Calculated properties

r2SCAN+rVV10 run on bare Co(0001) surface, surface Co atom (bonded to 9 Co, and to N of the adsorbate; 0.2 Å above the adsorbate-free surface's top heavy atom) beside reacted SiMe3(NHSiMe3) (split into C5H16NSi2 (on Co) and CH3 (on Co)), adsorbed at a surface density of 0.68 × 10¹⁴ per cm² (remark: other products may be lower) finished: shortest Co–Co bond length = 2.47 Å, longest Co–Co bond = 2.58 Å, bond length between surface Co and adsorbate N = 2.13 Å